| compound | space group | method | atomic volume [Å³ per atom] |
|---|---|---|---|
| Ni$_6$SbAs | #123 | r2SCAN | 11.9 |
| NbVWMo$_3$ | #11 | r2SCAN | 15.6 |